Calculated properties

r2SCAN gives Sr₃Au₂Zn₃ (space group Cmcm, no. 63) a calculated density of 6.64 g/cm3, a formation energy with respect to competing phases of 22 meV per atom, an E_coh per atom of 2.59 eV/atom and a DOS at the Fermi level of 0.62 per eV per atom.

r2SCAN gives Sr-åkermanite (Sr2MgSi2O7) (space group P-421m) a calculated density of 3.69 g/cm3, a formation energy with respect to competing phases of -18 meV per atom and an E_coh per atom of 6.11 eV/atom.

r2SCAN+rVV10 gives Zn4Si2O7(OH)2·H2O (space group Imm2) a calculated density of 3.52 g/cm3, a formation energy with respect to competing phases of 17 meV per atom and an E_coh per atom of 4.62 eV/atom. In experiments on it, the density is 3.45 g/cm³ (hemimorphite, mineral specific gravity).

r2SCAN gives Nd2Ru2O7 (space group Fd-3m) a calculated density of 7.16 g/cm3 and a formation energy with respect to competing phases of 1 meV per atom.

r2SCAN gives Ni7MnS16 (space group R-3) a calculated density of 4.31 g/cm3, a formation energy with respect to competing phases of 17 meV per atom and an E_coh per atom of 3.92 eV/atom.

r2SCAN gives CaAu2Si (space group Cmcm) a calculated density of 9.20 g/cm3, a formation energy with respect to competing phases of 38 meV per atom, an E_coh per atom of 3.99 eV/atom and a DOS at the Fermi level of 0.41 per eV per atom.

r2SCAN gives Zr3Tc (space group Immm) a calculated density of 7.49 g/cm3, a formation energy with respect to competing phases of 4 meV per atom, an E_coh per atom of 6.07 eV/atom and a DOS at the Fermi level of 0.84 per eV per atom.

r2SCANh predicts that Ca₁₆SnGe₁₅O₄₈ (space group P-1, no. 2) has a calculated density of 5.23 g/cm3 and a formation energy with respect to competing phases of 68 meV per atom.

r2SCAN gives ScRh₂Sn₂ (space group P4/nmm, no. 129) (NSP calculation) a calculated density of 8.10 g/cm3, an E_coh per atom of 4.78 eV/atom and a DOS at the Fermi level of 0.646 per eV per atom.

r2SCAN gives Dy₄Ti₃SnO₁₄ (space group R-3m, no. 166) a calculated density of 7.18 g/cm3 and a formation energy with respect to competing phases of 14 meV per atom.

r2SCAN+rVV10 predicts that Sc₅Pb₃ (space group P6₃/mcm, no. 193) (NSP calculation) has a calculated density of 7.33 g/cm3, an E_coh per atom of 4.41 eV/atom and a DOS at the Fermi level of 0.621 per eV per atom.

r2SCAN+rVV10 predicts that RbSbTe₂ (space group R-3m, no. 166) has a calculated density of 5.21 g/cm3, a formation energy with respect to competing phases of -4 meV per atom and an E_coh per atom of 2.76 eV/atom.

PBEsol gives MoCrC (space group P21/c) a calculated density of 8.11 g/cm3, a formation energy with respect to competing phases of 47 meV per atom and a DOS at the Fermi level of 0.74 per eV per atom.

r2SCAN+rVV10 predicts that o-MoRuP has a calculated density of 9.42 g/cm3, a formation energy with respect to competing phases of -43 meV per atom, an E_coh per atom of 5.99 eV/atom and a DOS at the Fermi level of 0.41 per eV per atom.

r2SCAN gives zinc-blende CdTe (space group F-43m) a calculated density of 5.65 g/cm3 and an E_coh per atom of 2.24 eV/atom. As measured, it has a density of 5.87 g/cm³ (cubic, 300 K) and a cohesive energy of 99 kcal/mol (ZnS type, atomization enthalpy at 298 K, thermochemical cycle).

r2SCAN predicts that YHgIn (space group P-62m) has a calculated density of 9.10 g/cm3, a formation energy with respect to competing phases of 55 meV per atom, an E_coh per atom of 2.89 eV/atom and a DOS at the Fermi level of 0.39 per eV per atom.

r2SCAN predicts that HfTi2N2 (space group C2/m) has a calculated density of 8.20 g/cm3, a formation energy with respect to competing phases of 95 meV per atom, an E_coh per atom of 6.64 eV/atom and a DOS at the Fermi level of 0.43 per eV per atom.

r2SCAN gives Hf₂TiN (space group P6₃/mmc, no. 194) a calculated density of 10.75 g/cm3, a formation energy with respect to competing phases of 146 meV per atom, an E_coh per atom of 6.49 eV/atom and a DOS at the Fermi level of 0.83 per eV per atom.

r2SCAN predicts that KAgTe (space group P4/nmm) has a calculated density of 4.97 g/cm3, a formation energy with respect to competing phases of 26 meV per atom and an E_coh per atom of 2.74 eV/atom.

r2SCAN+rVV10 predicts that Pb₂Bi₂Po₅ (space group P-3m1, no. 164) has a calculated density of 9.43 g/cm3, a formation energy with respect to competing phases of 7 meV per atom and an E_coh per atom of 2.83 eV/atom.

r2SCAN+rVV10 gives SrMgF₄ (strontium magnesium fluoride) (space group Cmc2₁, no. 36) a calculated density of 3.99 g/cm3, a formation energy with respect to competing phases of 16 meV per atom and an E_coh per atom of 5.27 eV/atom. As measured, SrMgF4 (Cmcm) has a density of 3.9 g/cm³ (X-ray density, X-ray powder diffraction).

r2SCAN predicts that Sr₃CaHf₄O₁₂ (space group Pm, no. 6) has a calculated density of 7.48 g/cm3, a formation energy with respect to competing phases of 8 meV per atom and an E_coh per atom of 6.99 eV/atom.

r2SCAN gives triclinic magnesium pyroborate a calculated density of 2.94 g/cm3, a formation energy with respect to competing phases of -19 meV per atom and an E_coh per atom of 6.17 eV/atom. In experiments on it, the density is 2.92 g/cm³ (triclinic).

r2SCAN+rVV10 predicts that ScHf₂Sn (space group Cmcm, no. 63) has a calculated density of 9.37 g/cm3, a formation energy with respect to competing phases of -17 meV per atom, an E_coh per atom of 5.72 eV/atom and a DOS at the Fermi level of 0.52 per eV per atom.